Calculated properties

Q: What does r2SCAN give for Ag2HgGeS2Te2 [C2] (-3% uniaxial strain along [010]) (remark: without LO-TO splitting)?
A: The ω_max(Γ) is 357 cm^-1.